Formula  Space group  Theory  Plasma frequency [eV]  Rms Fermi velocity [×10⁵ m/s]  Resistivity times mean free path [×10⁻¹⁶ Ω m²]  Lowest plasma frequency [eV]  Highest plasma frequency [eV]  Resistivity times mean free path along best axis [×10⁻¹⁶ Ω m²]
La3AgAl2 intermetallic  P4/mmm, no. 123  r2SCAN meta-GGA  3.28  4.67  23.6  3.26  3.32  22.3